Simulation summary

We ran r2SCAN on trigonal Cu5Zn3FeS9 (space group P31m) (wavelength: 555, thickness: 200) and found that its yellowness (b*) is 26, its chroma C* is 27, its flat-surface absorptance averaged over the solar spectrum is 61 %, its daylight transmittance at a film thickness of 200 nm is 0.00 %, its width of the hyperbolic energy window is 0.00 eV and its polarization contrast in reflectance at 555 nm is 7 points. We ran r2SCAN+rVV10 on tetragonal MgAgAu14 (space group P4/mmm) and found that its volume is 17 A^3/atom. We ran r2SCAN on tetragonal NiAl8Ge (space group P4/mmm) and found that its G is 35 GPa and its Young's modulus is 95 GPa. We ran r2SCAN+U on FeF4 (space group I41/a) and found that its formation energy is -2.1 eV atom⁻¹.